InGaAl4Se6 (space group Cm) | rev-vdW-DF2 | conduction-band effective mass 0.26 m0
Sc3Cu3SeS5 (space group P31m) | r2SCAN+D3(BJ) (remark: doubtful: it includes the strain energy of another functional's geometry) | formation energy from the elements -1.52 eV per atom
Ru11Si5 (space group Pm-3m) | DFT-PBEsol | net spin moment 0.19 μ_B/atom
C₅H₅N₃S (space group P1̄, #2) | HSE06+D3 | theoretical bandgap energy 3.09 eV
LiZnCdGaSe₄ (space group I4̄, #82), under biaxial strain of +0.75% in the (110) plane | PET-OMat-S (machine-learned potential) | E_strain 0.677 meV atom⁻¹ | average in-plane stress (tensile positive) 0.566 GPa
Ga₄AlN₃As₂ (space group Cm, #8), cell parameters taken from In₄AlN₃As₂ | DFT-r2SCAN (remark: doubtful: a control may not isolate what it is meant to, or may not be quite as described) | DOS within ~0.2 eV of EF 0.078 states/eV per atom
Rb₂CaMgSb₂ (space group Ima2, #46) | DFT-HSE06 | configurational energy (P4̄m2 ordering taken as zero) 3.365 meV atom⁻¹
Ba₂TlPCl₂ (space group P6̄m2, #187), +4.5% equibiaxial strain in (0001), other strain components zero | DFT-r2SCAN | avg. NN distance rNN 3.308 angstrom | shortest Ba–neighbor distance in the first coordination shell 3.252 angstrom | longest Ba–neighbour distance in the first coordination sphere 3.585 angstrom
TiMn₂In (space group P4/mmm, #123) | DFT-PBEsol (remark: doubtful; without LO-TO splitting) | maximum zone-center phonon frequency (no LO-TO splitting) 286 cm-1
SrAl2TiO6 (space group R32) | DFT-r2SCAN | formation energy from the elements -3.12 eV per atom
LaGa₆Al (space group P4/mmm, #123) | DFT-PBEsol (remark: doubtful) | DOS within ~0.2 eV of EF 0.382 states/eV per atom
Sc2TiN3 (space group Cmcm) | SevenNet-0 (machine-learned potential) | formation energy from the elements -1.90 eV per atom
Mn₂Fe₃Co₅ (space group P4/mmm, #123), at a pressure of 3 GPa | MEAM (force field) | V/N 11.3 A^3/atom
inverse perovskite Ca₃SnO, under uniaxial strain of -0.75% in the [111] direction | MACE-MPA-0 (machine-learned potential) | E_strain 0.510 meV atom⁻¹ | stress along the uniaxial loading direction (positive for tension) -0.938 GPa
ordered Ag₂Cd₀.₅Hg₀.₅Br₄ (space group Amm2, #38) | DFT-PBEsol | V/N 30.7 A^3/atom
ScNi₂TaO₆ (space group R3, #146) | DFT-PBEsol (remark: doubtful) | conduction-band effective mass 3.59 m0
Fe₄Pd₄Ni₅ (space group I4/m, #87) | BEEF-vdW | net spin moment 1.24 μ_B/atom
ordered In₀.₃₇₅Ga₀.₆₂₅Se₀.₆₂₅S₀.₃₇₅ (space group P3m1, #156), +1.5% equibiaxial strain in (0001), other strain components zero | HSE06+D3(BJ) | theoretical bandgap energy 1.40 eV
TaNbRuCo₃ (space group R3m, #160) | TPSS | net spin moment 0.47 μ_B/atom
BaLi₂Ga (space group R3̄m, #166) | optB86b-vdW | formation energy from the elements -0.19 eV per atom
ordered La₂Os₂Al₀.₅Ga₀.₅ (space group C2, #5) | PET-OMat-S (machine-learned potential) | V/N 22.9 A^3/atom
LaCuGe (space group P6₃/mmc, #194) | DFT-HSE06 | DOS within ~0.2 eV of EF 0.172 states/eV per atom
RbNaAg2Se2 (space group C2/m) | DFT-HSE06 | V/N 36.1 A^3/atom
H₂TeNF₅ (space group P2₁, #4) | HSE06+D3(BJ) | theoretical smallest direct gap 4.720 eV